Computed values

| Compound | Space group | System | Method | Remark | Calculated band gap [eV] |
|---|---|---|---|---|---|
| Pt5Ta | Cmmm | - | HSE12 | - | 0.00 |
| SnPt2Y2 | P4/mbm | (100) surface, 7.6 Å thick | DFT (PBEsol) | - | 0.00 |
| MgPb2S3 | P-3m1 | (10-10) surface, 13.8 Å film | DFT-LDA | - | 0.98 |
| CoTa4P | P4/mcc | (101) surface, 5.7 Å thick | r²SCAN+rVV10 | - | 0.00 |
| Cu3ScY2 | P4/mmm | (101) surface, 15.9 Å thick | hybrid DFT (HSE06) | - | 0.00 |
| TlLaSeTe | R3m | - | GW (G₀W₀@r²SCAN) | - | 1.95 |
| RhPt5Pd4 | P4/mmm | (101) surface, 10.9 Å film | DFT (r2SCAN) | - | 0.00 |
| MoBa2S4 | I4/mmm | - | PBEsol+DMFT | - | 0.00 |
| Mo5Ta2 | R-3m | - | HSEsol+SOC | - | 0.00 |
| AlInSbAs | P3m1 | (11-20) surface, 4.3 Å thick | N12 | - | 1.73 |
| BiRu2O6 | P-31m | (11-20) surface, 7.8 Å thick | hybrid DFT (HSE06) | - | 0.00 |
| Mo2TiSiC4 | P3m1 | (11-20) surface, 8.3 Å thick | EV93 | doubtful: the gap is so narrow that the bands may be crossed or inverted | 0.12 |